First-principles data

According to DFT-r2SCAN, ZnGa2GeN4 (Pm) (on the lattice of ZnAl2GeN4) has a lowest zone-centre optic mode frequency (negative when imaginary) of 124.9 cm^-1, a relative permittivity εr (electronic contribution, averaged over directions) of 5.451 and a polarization-averaged long-wavelength refractive index of 2.335.

At the PET-MAD-S 1.6 (machine-learned potential) level, tetragonal In4AsPBi2 (#82) (under biaxial strain of -0.75% in the (001) plane) shows a lowest zone-centre optic mode frequency (negative when imaginary) of 37.49 cm^-1.

At the DFT-HSE06 level, NaMoIn2F6 (Fm-3m) shows a lowest zone-centre optic mode frequency (negative when imaginary) of -37.64 cm^-1.

According to DFT-PBEsol, orthorhombic BaSrO4 (#65) (under biaxial strain of +1% in the (100) plane) has a lowest zone-centre optic mode frequency (negative when imaginary) of -119.7 cm^-1, a relative permittivity εr (electronic contribution, averaged over directions) of 3.508 and a polarization-averaged long-wavelength refractive index of 1.873.

At the PET-OMat-S (machine-learned potential) level, tetragonal Cs4BaSr3Bi4 (#121) shows a lowest zone-centre optic mode frequency (negative when imaginary) of 24.33 cm^-1.

According to PET-MAD-S 1.6+D3(BJ) (machine-learned potential), orthorhombic Ga3B2P5 (#44) has a lowest zone-centre optic mode frequency (negative when imaginary) of 100.1 cm^-1, an average κL at 300 K of 52.24 W/mK and a directionally averaged lattice thermal conductivity at 300 K without isotope scattering of 55.38 W/mK.

According to SevenNet-0 (machine-learned potential), tetragonal Ta2AgPt5 (#123) has a lowest zone-centre optic mode frequency (negative when imaginary) of 46.70 cm^-1.

At the DFT-PBEsol level, trigonal In2PSb (#156) shows a lowest zone-centre optic mode frequency (negative when imaginary) of 23.76 cm^-1, an average κL at 300 K of 6.062 W/mK, a phonon thermal conductivity κph in the plane normal to c at 300 K of 7.346 W/mK and a directionally averaged lattice thermal conductivity at 300 K without isotope scattering of 6.079 W/mK.

According to DFT-PBEsol, hexagonal Sc3CoAl3Ga2 (#189) has a lowest zone-centre optic mode frequency (negative when imaginary) of 154.7 cm^-1, an ab-plane electron-phonon resistivity at 300 K of 35.78 μΩ·cm, a ρph(300 K) along c of 24.70 μΩ·cm, a total EPC strength λ of 0.297 and an electron mean free path at 300 K of 7.975 nm.

According to SevenNet-l3i5 (machine-learned potential), B2 CoGa (Pm-3m) (+2.25% shear strain between [001] and [110]) has a lowest zone-centre optic mode frequency (negative when imaginary) of 224.1 cm^-1.

According to PET-OMat-S+D3(BJ) (machine-learned potential), triclinic Y2Cl2I3Br (#1) (in the unit cell of Sc2Cl2I3Br) has a lowest zone-centre optic mode frequency (negative when imaginary) of 43.92 cm^-1.

According to EAM (force field), TaWMo4 (Cmmm) has a lowest zone-centre optic mode frequency (negative when imaginary) of 133.3 cm^-1.